Calculated properties

When CaZnSO [Pmm2] is calculated with WC (remark: doubtful: the cell and its end members may not have kept one structure), the energy of mixing from CaZnO2 and CaZnS2 in the Pmmn structure is 225.7 meV/atom.